[PBE] BaCaTi2O6 (Pmm2) (remark: doubtful: it includes the strain energy of another functional's geometry): ΔHf = -3.08 eV/atom
[PBEsol] Al2GaInO6 (Pm): ΔHf = -2.37 eV/atom
[PBEsol] ScTi6W (P-6m2): ΔHf = 0.11 eV/atom
[PBE+U] F12MnSr2Zn2 (P-1): ΔHf = -3.14 eV/atom